Simulation summary

RuCp2 adsorbed on bare Ge(100), with buckled dimers (p(2×2)), non-dissociative adsorption, θ = 0.78 nm⁻²; ωB97M-V//r2SCAN+rVV10 (remark: the same calculation in r2SCAN+rVV10 missed its lab check; partly dissociated, with a bond stretched by over 18%); adsorption energy (negative if bound): -1.20 eV
isolated neutral He–Tl atom pair, lowest electronic state found, relative to the separated-atom limit; scalar-relativistic PBE0 (remark: not checked against measurements; lacks spin-orbit coupling, which matters here); interaction energy (2 Å apart): 0.699 eV; interaction energy (2.2 Å apart): 0.340 eV; interaction energy (2.4 Å apart): 0.159 eV; interaction energy (2.6 Å apart): 0.069 eV; interaction energy (2.8 Å apart): 0.025 eV
amorphous gallium zinc oxide with an atomic Ga:Zn ratio of 1:2, Ga atom (neighbours O at 1.82, 1.87 and 1.88 Å; nearest metal Zn at 2.85 Å; 1.79 Å from the defect) with the most spin in its sphere at an O vacancy (charge +1; the missing O was bonded to 1 Ga and 2 Zn; nearest metals Zn at 1.4 Å, Ga at 1.8 Å, Zn at 3.0 Å, Zn at 3.3 Å and Ga at 3.4 Å); HSE06 on r2SCAN geometries (remark: a learned potential made the glass; this form is never the stable one in HSE06); net s spin on the atom (in its PAW sphere): 0.106 electrons; net p spin on the atom (in its PAW sphere): 0.118 electrons; net d spin on the atom (in its PAW sphere): 0.007 electrons
hydrogenated amorphous silicon carbide (a-SiC:H, 42 at.% H, Si₄₀C₄₄H₆₀ cell), reaction Si-H + H2 → Si-H + H2 of one molecule with one Si-H bond, for a single site chosen for its low-energy transition state, bond length 1.47 Å, the Si under attack bound to 1 H and 3 C and the departing H to 1 Si; transition-state theory on r2SCAN+rVV10 (remark: not checked against measurements; the glass is a bond-switching model; other bonds change too; no tunnelling or back reaction); log10 of the prefactor in s⁻¹ (including the zero-point term, 25 °C): 11.9; log10 of the rate constant in s⁻¹ (once the molecule is beside the bond, 400 °C): -5.5; log10 of the rate per bond in s⁻¹ (in equilibrium with the gas at 1 bar, 400 °C): -11.1; log10 of the prefactor in s⁻¹ (including the zero-point term, 400 °C): 11.7; log10 of the rate constant in s⁻¹ (once the molecule is beside the bond, 900 °C): 1.6; log10 of the rate per bond in s⁻¹ (in equilibrium with the gas at 1 bar, 900 °C): -3.6
one Sn atom on free-standing pristine monolayer 1T-ZrS2; RPBE on r2SCAN+rVV10 geometries (remark: not checked against measurements; assumes that the spin changes freely); barrier to pass through the sheet from where it lands: 3.85 eV
Ru(0001) slab with an ordered (2×2) overlayer of O adatoms in threefold hcp positions (¼ monolayer), C atom (bonded to 3 H and C) of intact adsorbed butanal, 0.99 nm⁻² coverage; r2SCAN ΔSCF on r2SCAN+rVV10 geometries (remark: its lab check passed, but had no case like this); core-level C 1s binding energy (from the Fermi level, calibrated to one measured line): 284.53 eV
Si₀.₅Ge₀.₅(100)(2×1) surface with one hydrogen atom bonded to each end of every dimer, C atom (in C5H3F6O2; bonded to 2 C and O) of reacted hexafluoroacetylacetone (enol) (turned into C5H3F6O2 (with H from the slab, on Si)), 0.82 nm⁻² coverage; HSE06 ΔSCF on r2SCAN+rVV10 geometries (remark: its lab check passed, but had no case like this; one random arrangement of the alloy; other products may be lower); core-level C 1s binding energy (from the vacuum level of the adsorbate-free surface, calibrated to one measured line): 291.72 eV
Si dangling bond backed by two C and one N near the nitrided SiO₂/4H-SiC(11-20) interface, 0.6 Å into the 4H-SiC from interface 1, total charge 0, reaction: Si• + HCl → Si-Cl + H; HSE06 (remark: one path at one site in one model; not checked against measurements); energy of the transition state relative to the neutral dangling bond alone and HCl in the gas: 1.03 eV; reaction energy from separated reactants to separated products: 0.20 eV
gold in No. 225, gallium substitutional; r2SCAN + defect scattering theory; residual resistivity in the dilute limit: 2.11 μΩ cm per at.%
amorphous Si2N2O, reaction Si-N + NH3 → Si-NH2 + H-N of one molecule with one Si-N bond, at one 1.72 Å bond picked as typical, with the attacked Si bonded to 4 N, and the leaving N to 3 Si at angles of 118° and 128° to the bond; transition-state theory on r2SCAN+rVV10 (remark: not checked against measurements; a learned potential made the glass; may be several orders of magnitude too high; the attacked bond doesn't fully break; no tunnelling or back reaction); log10 of the rate constant in s⁻¹ (once the molecule is beside the bond, 25 °C): -18.1; log10 of the rate per bond in s⁻¹ (in equilibrium with the gas at 1 bar, 25 °C): -40.9
amorphous indium gallium oxide with an atomic In:Ga ratio of 1:5, O atom (neighbours Ga at 1.84 Å (which has 3 O), Ga at 1.89 Å (4 O), Ga at 1.99 Å (5 O); 2.83 Å from the defect) at an O vacancy (charge +1; the missing O was bonded to 3 Ga; nearest metals Ga at 1.8 Å, Ga at 1.8 Å, Ga at 2.0 Å, Ga at 3.3 Å and Ga at 3.5 Å); r2SCAN (remark: a learned potential made the glass; this form is never the stable one in HSE06); net s spin on the atom (in its PAW sphere): 0.006 electrons; net p spin on the atom (in its PAW sphere): 0.047 electrons
surface-bound CH₂OH on silicon-terminated tetragonal MoSi₂(112); RPBE//rev-vdW-DF2 (remark: the same calculation in rev-vdW-DF2 missed its lab check); formation energy (against CH4(g), H2O(g) and H2(g)): 1.14 eV
isolated neutral Ni–W atom pair, lowest-energy spin-unrestricted solution found; scalar-relativistic r2SCAN; net number of unpaired spins (1.4 Å apart): 4; net number of unpaired spins (1.5 Å apart): 4; net number of unpaired spins (1.6 Å apart): 4; net number of unpaired spins (1.8 Å apart): 4; net number of unpaired spins (2 Å apart): 4
quartz-type germanium dioxide, substitutional sodium on the germanium site; DD-RSH-CAM (remark: this charge state isn't settled); distance from the Na atom to its nearest neighbour, O (charge +3): 2.20 Å; displacement of the Na atom from the lattice site (charge +3): 2.15 Å; distance from the Na atom to its nearest neighbour, O (charge +2): 2.15 Å; displacement of the Na atom from the lattice site (charge +2): 1.89 Å; distance from the Na atom to its nearest neighbour, O (charge -1): 2.34 Å; displacement of the Na atom from the lattice site (charge -1): 1.23 Å
cobalt in No. 194, freestanding 0.49-nm-thick (11-20)-oriented thin film, 4 monolayers, 300 K, transport along [0001]; r2SCAN on rescaled PBEsol geometries (remark: not checked against measurements); ballistic conductance per width (Fermi level shifted by -0.2 eV): 8.29 G₀/nm; ballistic conductance per width (Fermi level shifted by -0.1 eV): 7.37 G₀/nm; ballistic conductance per width (Fermi level shifted by +0.1 eV): 6.68 G₀/nm; ballistic conductance per width (Fermi level shifted by +0.2 eV): 7.56 G₀/nm
gas-phase silylation Ta((CH3)3CN)(N(CH3)2)3 + SiH4 → Ta((CH3)3CN)(N(CH3)2)2(SiH3) + HN(CH3)2; ωB97X-D3(BJ); activation entropy at 298 K and 1 bar (from separated reactants, singlet path): -127.8 J/(mol K); zero-point contribution to the activation enthalpy (from separated reactants, singlet path): -0.6 kJ/mol